orthorhombic ScPtAl (Pnma, No. 62) | r2SCAN | magnetization M 0.00 μB/atom
In2S3 (R3m) | r2SCAN | magnetization M 0.00 μB/atom
Heusler ScPt2In | r2SCAN | magnetization M 0.00 μB/atom
D022 TaNi3 (I4/mmm) | r2SCAN | magnetization M 0.00 μB/atom
monoclinic RbSb2 (C2/m, No. 12) | r2SCAN | magnetization M 0.00 μB/atom
tetragonal Y10AuP5S4 (P4/mmm, No. 123) | r2SCAN | magnetization M 0.00 μB/atom
orthorhombic TlCa2I5 (Cmcm, No. 63) | HSE06 | magnetization M 0.00 μB/atom
cubic SrPtGe (P2_13, No. 198) | r2SCAN | magnetization M 0.00 μB/atom